Computed values

ωB97M-V//ωB97X-D3(BJ) gives the gas-phase protolysis Si(CH3)3(N(CH3)2) + N2H4 → Si(CH3)3(NHNH2) + HN(CH3)2 an enthalpy of reaction at 298 K of -2.2 kJ/mol, a ΔG_r at 1 bar and 100 °C of -7.1 kJ/mol, a ΔG_r at 1 bar and 200 °C of -8.8 kJ/mol, a ΔG_r at 1 bar and 300 °C of -10.5 kJ/mol and a ΔG_r at 1 bar and 400 °C of -12.3 kJ/mol.
r²SCAN predicts that a Zn atom (neighbours O at 1.97, 2.02 and 2.07 Å; H at 1.61 Å; nearest metal Zn at 2.90 Å; 1.61 Å from the defect) at interstitial H (charge -1; as H on metal; nearest metals Zn at 1.6 Å, Zn at 1.9 Å, In at 2.9 Å, Zn at 3.0 Å and Zn at 3.0 Å) in amorphous ternary oxide containing indium and zinc in a mole ratio of 1 to 3 (remark: not checked against measurements; a learned potential made the glass; usually not the lowest form at this charge; without the cell's charged background, about 0.2 eV higher per unit of positive charge; with the core hole its sign may differ) has an initial-state Zn 1s core-level shift (CLS) from the mean Zn binding energy in the defect-free film of 0.72 eV and an initial-state contribution to the Zn 1s binding energy shift, referenced to the same atom with no defect present of 0.26 eV.
DD-r²SCAN gives a Ni-for-Al substitution in sapphire (alumina) (minimum-energy configuration at every charge state) (remark: not checked against measurements) a relaxation volume at charge +1, Fermi level at the top of the valence band of -0.6 Å^3, an Ω_rel for q = +1 with E_F at the conduction-band minimum of 7.5 Å^3, a dE_f/dε_∥ ((001) biaxial strain, tension positive, charge state +1, E_F = E_VBM) of 99 meV/% and a dE_f/dε (uniaxial stress ∥ [100], tensile ε > 0, q = +1, E_F = E_VBM) of 35 meV/%.
PBEsol at r²SCAN's lattice predicts that Si on N's site next to interstitial H in beta-Si3N4 (P63/m) (charge 0, C1 but nearly Cs symmetry) has a length of the defect's H-Si bond of 1.497 Å.
B2GP-PLYP-D3(BJ)//ωB97X-D3(BJ) predicts that the gas-phase dissociative electron attachment e⁻ + MoCp2(OH)2 → MoCp2(OH)⁻ + OH (remark: not checked against measurements) has a thermochemical threshold at 0 K of 2.20 eV.
r²SCAN predicts that O interstitial in amorphous In-Ga-Zn-O (In:Ga:Zn = 1:2:1) (charge -2, as an oxide ion, with O bonded to Ga at 1.90 Å, Ga at 1.93 Å, Zn at 1.95 Å) (remark: a learned potential made the glass) has a largest harmonic vibrational wavenumber with only the defect atoms free to move of 571 cm-1 and an atoms-in-molecules (AIM) charge on that oxygen atom of -1.33 e.
RPBE predicts that a vacancy in fcc copper (in the lowest-energy configuration along its migration path) (remark: the same calculation in PBEsol missed its lab check) has a triply degenerate eigenvalue of the elastic dipole tensor (> 0 for dilatation of the crystal) of -3.0 eV.
transition-state theory on rev-vdW-DF2//r²SCAN+rVV10 predicts that tetrakis(dimethylamido)titanium adsorbed on methylated amorphous SiO2 (a model of SiOCH), with 2.8 Si-CH3 and 1.4 OH per nm² (1.45 nm² cell) (remark: not checked against measurements; one patch of a glass that a learned potential made; the slab may have a lower form) has an Arrhenius E_des for intact molecular desorption at 250 °C of 0.78 eV, a log10 of the molecular desorption rate constant in s⁻¹ at 150 °C of 10.1, a log10 of the molecular desorption rate constant in s⁻¹ at 250 °C of 11.9 and a log10 of the molecular desorption rate constant in s⁻¹ at 350 °C of 13.0.
rev-vdW-DF2 predicts that detachment of CH2CHCHCH2 from surface-bound Ir(CH2CHCHCH2), with both CH2CHCHCH2 and Ir staying adsorbed, on Ir(211) (remark: this method missed its lab check; the barrier may be too low, as DFT didn't follow the whole path; the saddle is mainly another motion than the bond's breaking) has a reaction barrier measured from the adsorbed reactant of 0.88 eV.
RPBE on rescaled r²SCAN geometries gives O at a vacancy trap site in cubic Mo (molybdenum) (Im-3m) (equilibrium vacancies, 1 bar O2, compound formation excluded) (remark: not checked against measurements) a log10 of the equilibrium concentration of dissolved O in atoms per host atom at 100 °C of -10.6, a log10 of the equilibrium concentration of dissolved O in atoms per host atom at 400 °C of -7.6 and a log10 of the equilibrium concentration of dissolved O in atoms per host atom at 800 °C of -6.1.
PBE0-D3(BJ)//ωB97X-D3(BJ) gives the gas-phase dissociative ionization e⁻ + GaH(NMe3) → GaH + NMe3⁺ + 2 e⁻ (remark: not checked against measurements) a thermochemical threshold at 0 K of 8.17 eV.
r²SCAN+rVV10 gives a neutral P atom on Si's site in H-covered Si(001)-2×1, strained by +3.0% in its plane (2.51 nm² surface cell) (remark: this method missed its lab check) a segregation energy from the ninth to the sixth atomic layer, negative if favourable of -0.03 eV and a segregation energy from the ninth atomic layer to the top atomic layer, with that site's H gone to the gas as ½ H2 (negative if favourable) of -0.45 eV.